Calculated properties

Crystal	Symmetry	System	Theory	Remark	Result
rhombohedral Ca₂RhIn₃	#166	In_Rh[0], 24-atom simulation cell	OFR2	-	near-Fermi-level density of states (DOS, window half-width ≈ 0.4 eV) 0.482 states/eV per atom
Ba3TaSn2O9	P2/m	neutral Ba vacancy (site 1 of 2), 30-atom cell	DFT-r2SCAN	-	average nearest-neighbor outward relaxation at the defect site 0.093 Å; maximum host-atom displacement 0.198 Å
rhombohedral Rh₃InGaS₂	#166	-	AM05	-	ΔE_f -0.49 eV/atom
BaSr₂Zn	-	(110) slab, ~8 Å thick, indexed on the ordered crystal's axes, outermost Ba replaced by K	optB88-vdW	-	near-Fermi-level density of states (DOS, window half-width ≈ 0.2 eV) 1.048 states/eV per atom
rock-salt GaN	-	Sb_Ga, substituted fraction x = 1/27	DFT-r2SCAN	doubtful	substitution energy E_sub 3.51 eV
2H-BaNiO₃	#194	Br_O, 2.78% Br doping	GW (G₀W₀@r2SCAN)	doubtful	theoretical widest DOS gap near the Fermi level E_F 1.195 eV
rhombohedral CdAl₄As₄Se(112̄0)	#160	6.1-Å-thick slab	DFT-r2SCAN	-	E_surf 0.77 J m⁻²
AlCl3	R-3	sheet, 3 layers	PET-OMAD-S+D3(BJ) (machine-learned potential)	-	cleavage energy 0.26 J m⁻²
Pt2SSe3	P3m1	-	r2SCAN+rVV10	-	near-Fermi-level density of states (DOS, window half-width ≈ 0.4 eV) 0.153 states/eV per atom
monoclinic BiRhBr₆	#5	two-dimensional crystal, 1-layer	HISS	-	electron affinity χ 4.36 eV
monoclinic LaScI₂Br₂	#6	-	r2SCAN+D3(BJ)	-	near-Fermi-level density of states (DOS, window half-width ≈ 0.4 eV) 0.652 states/eV per atom; G_Hill 9.90 GPa; aggregate Young's modulus Y (VRH) 25.22 GPa; formation energy referenced to the P21/m phases of ScIBr and LaIBr 18.04 meV per atom; Hill-averaged Poisson ratio 0.274
orthorhombic LuPtSi	#43	-	DFT-r2SCAN	doubtful: the differences between the cells may be largely numerical noise or rounding	a-axis lattice constant 5.684 Å; b-axis length 5.685 Å
rhombohedral Al₂NP(112̄0)	#160	3.5-Å-thick slab	LAK	-	electron affinity χ 2.92 eV
tetragonal LaYGa₂(110)	#123	15.3-Å-thick slab	DFT-HSE06	-	near-Fermi-level density of states (DOS, window half-width ≈ 0.2 eV) 0.396 states/eV per atom
orthorhombic RaAg₂SnSe₄	#23	-	DFT-r2SCAN	-	electron band mass 0.27 m0
tetragonal RuPb₂	#136	-	SOGGA	-	mean atomic volume 25.2 Å3/atom